DFT results

When MgZn3Al12 (space group P4/mmm) is calculated with r²SCAN, the imaginary dielectric function ε$_2$ (interband only) at 0.5 eV is 128, the imaginary dielectric function ε$_2$ (interband only) at 0.75 eV is 73, the imaginary dielectric function ε$_2$ (interband only) at 1 eV is 31, the imaginary dielectric function ε$_2$ (interband only) at 1.25 eV is 21, the imaginary dielectric function ε$_2$ (interband only) at 1.5 eV is 21 and the imaginary dielectric function ε$_2$ (interband only) at 2 eV is 37.
When Ce$_3$Ga (space group Pm-3m) is calculated with r²SCAN, the imaginary dielectric function ε$_2$ (interband only) at 3 eV is 12 and the imaginary dielectric function ε$_2$ (interband only) at 5 eV is 7.8.
When YRh$_5$Si$_2$ (space group Immm) is calculated with r²SCAN, the imaginary dielectric function ε$_2$ (interband only) at 0.5 eV is 86, the imaginary dielectric function ε$_2$ (interband only) at 0.75 eV is 53, the imaginary dielectric function ε$_2$ (interband only) at 1 eV is 47, the imaginary dielectric function ε$_2$ (interband only) at 1.25 eV is 34, the imaginary dielectric function ε$_2$ (interband only) at 1.5 eV is 28 and the imaginary dielectric function ε$_2$ (interband only) at 2 eV is 20.
We ran r²SCAN on YMg$_{14}$Ni (space group Amm2) and found that its imaginary dielectric function ε$_2$ (interband only) at 0.5 eV is 148, its imaginary dielectric function ε$_2$ (interband only) at 0.75 eV is 96, its imaginary dielectric function ε$_2$ (interband only) at 1 eV is 73, its imaginary dielectric function ε$_2$ (interband only) at 1.25 eV is 45, its imaginary dielectric function ε$_2$ (interband only) at 1.5 eV is 31 and its imaginary dielectric function ε$_2$ (interband only) at 2 eV is 15.
When Au$_6$Sn$_2$Sb (space group C2/m) is calculated with r²SCAN, the imaginary dielectric function ε$_2$ (interband only) at 0.5 eV is 116, the imaginary dielectric function ε$_2$ (interband only) at 0.75 eV is 83, the imaginary dielectric function ε$_2$ (interband only) at 1 eV is 56, the imaginary dielectric function ε$_2$ (interband only) at 1.25 eV is 41, the imaginary dielectric function ε$_2$ (interband only) at 1.5 eV is 32 and the imaginary dielectric function ε$_2$ (interband only) at 2 eV is 23.
We ran r²SCAN on HfNbMn (space group I4mm) and found that its imaginary dielectric function ε$_2$ (interband only) at 3 eV is 25 and its imaginary dielectric function ε$_2$ (interband only) at 5 eV is 12.
We ran r²SCAN on Y$_3$Pd$_2$Ag (space group P4/mmm) and found that its imaginary dielectric function ε$_2$ (interband only) at 0.5 eV is 45, its imaginary dielectric function ε$_2$ (interband only) at 0.75 eV is 20, its imaginary dielectric function ε$_2$ (interband only) at 1 eV is 12, its imaginary dielectric function ε$_2$ (interband only) at 1.25 eV is 11, its imaginary dielectric function ε$_2$ (interband only) at 1.5 eV is 9.1 and its imaginary dielectric function ε$_2$ (interband only) at 2 eV is 6.5.
We ran r²SCAN on Mg5Pt2AgIn2 (space group P4/mbm) and found that its imaginary dielectric function ε$_2$ (interband only) at 0.5 eV is 164, its imaginary dielectric function ε$_2$ (interband only) at 0.75 eV is 102, its imaginary dielectric function ε$_2$ (interband only) at 1 eV is 59, its imaginary dielectric function ε$_2$ (interband only) at 1.25 eV is 34, its imaginary dielectric function ε$_2$ (interband only) at 1.5 eV is 23 and its imaginary dielectric function ε$_2$ (interband only) at 2 eV is 12.